{"compound": "Zn2Cs2STe2", "space_group": "C2/m, monoclinic", "method": "DFT-r2SCAN", "electron effective mass [m_e]": 0.36}
{"compound": "stannous chloride (SnCl2)", "space_group": "C2/m, monoclinic", "method": "r²SCAN+rVV10", "electron effective mass [m_e]": 0.46}
{"compound": "Zn3Mg3S5Se", "space_group": "Cm, monoclinic", "method": "DFT-PBEsol", "electron effective mass [m_e]": 0.20}
{"compound": "Nb2ZrBaO8", "space_group": "P-3m1, trigonal", "method": "DFT-r2SCAN", "electron effective mass [m_e]": 0.99}
{"compound": "bismuth sulfobromide (BiSBr)", "space_group": "P2_1/m, monoclinic", "system": "isolated sheet, 5 layers", "method": "TASK", "electron effective mass [m_e]": 0.35}
{"compound": "C14N2H6SeS", "space_group": "P1", "method": "r²SCAN+rVV10", "electron effective mass [m_e]": 0.44}
{"compound": "epsilon-indium monoselenide", "system": "isolated sheet, 3 layers", "method": "GLLB-SC", "electron effective mass [m_e]": 0.17}
{"compound": "SiSb2Te4", "space_group": "R-3m, rhombohedral", "system": "isolated sheet, 2 layers", "method": "rev-vdW-DF2", "remark": "doubtful: the gap is so narrow that the bands may be inverted", "electron effective mass [m_e]": 0.08}
{"compound": "ZrOTe", "space_group": "P4/nmm, tetragonal", "system": "isolated sheet, 2 layers", "method": "rVV10", "electron effective mass [m_e]": 1.06}
{"compound": "In3GaSe3S", "space_group": "Pmc21", "method": "vdW-DF2", "electron effective mass [m_e]": 0.10}
{"compound": "Zn2HgSSe2", "space_group": "Cm, monoclinic", "method": "DFT (LDA)", "remark": "doubtful: the gap is so narrow that the bands may be inverted", "electron effective mass [m_e]": 0.04}
{"compound": "SnPb2STe2", "space_group": "P-3m1, trigonal", "method": "revTPSS", "electron effective mass [m_e]": 0.13}
{"compound": "WMoCu4Se8", "space_group": "I-4m2, tetragonal", "method": "r²SCAN+rVV10", "electron effective mass [m_e]": 1.00}
{"compound": "ordered SnS1.6Se0.4", "space_group": "C2/m, monoclinic", "system": "isolated sheet, 2 layers", "method": "r²SCAN+D3(BJ)-ATM", "remark": "doubtful", "electron effective mass [m_e]": 0.40}
{"compound": "SnMg4GeO8", "space_group": "F-43m, cubic", "method": "PBEsol+D3(BJ)", "electron effective mass [m_e]": 0.29}
{"compound": "CdMg3SeTe3", "space_group": "Amm2, orthorhombic", "method": "DFT-HSE06", "electron effective mass [m_e]": 0.18}
{"compound": "HfSHBr", "space_group": "R3m, rhombohedral", "method": "DFT-PBEsol", "electron effective mass [m_e]": 0.71}
{"compound": "NiCs2Cl5", "space_group": "I4mm, tetragonal", "method": "DFT-PBEsol", "electron effective mass [m_e]": 1.88}
{"compound": "MgCa5S6", "space_group": "C2/m, monoclinic", "method": "DFT-PBEsol", "remark": "doubtful", "electron effective mass [m_e]": 0.41}
{"compound": "Al4NPAs2", "space_group": "I-42m, tetragonal", "method": "rSCAN", "electron effective mass [m_e]": 0.23}
{"compound": "SnMg2SiAs4", "space_group": "I-4, tetragonal", "method": "GLLB-SC", "electron effective mass [m_e]": 0.15}
{"compound": "chalcostibite CuSbS2", "space_group": "Pnma", "method": "DFT-r2SCAN", "electron effective mass [m_e]": 0.37}
{"compound": "ZrSn2PtSe8", "space_group": "C2", "system": "sheet, 2 layers", "method": "rVV10", "electron effective mass [m_e]": 0.65}
{"compound": "Mo3S3SeTe2", "space_group": "Cm, monoclinic", "system": "isolated sheet, 1 layer", "method": "HSE06+D3", "remark": "doubtful", "electron effective mass [m_e]": 0.65}
{"compound": "ZnSn2O3", "space_group": "Pmn2_1, orthorhombic", "system": "isolated sheet, 2 layers", "method": "HSE06+D3(BJ)", "electron effective mass [m_e]": 0.58}
{"compound": "Sn3ZrS7Se", "space_group": "Pm, monoclinic", "method": "r²SCAN+D3(BJ)", "electron effective mass [m_e]": 0.55}
{"compound": "BaSn2Te3", "space_group": "P-3m1", "method": "OFR2", "electron effective mass [m_e]": 0.20}
{"compound": "Zn4Mg4Te3Se5", "space_group": "P1, triclinic", "method": "DFT-r2SCAN", "electron effective mass [m_e]": 0.17}
{"compound": "AlGaGe4Sb2", "space_group": "I-4", "method": "DFT-r2SCAN", "remark": "doubtful: the gap is so narrow that the bands may be inverted", "electron effective mass [m_e]": 0.13}
{"compound": "K2RbBr3", "space_group": "P-3m1, trigonal", "method": "DFT-r2SCAN", "electron effective mass [m_e]": 0.39}
{"compound": "Sn2SiTe3S", "space_group": "Cm, monoclinic", "method": "HLE17", "electron effective mass [m_e]": 0.63}
{"compound": "SbAs3Se6", "space_group": "Pmc2_1, orthorhombic", "method": "SOGGA", "electron effective mass [m_e]": 0.24}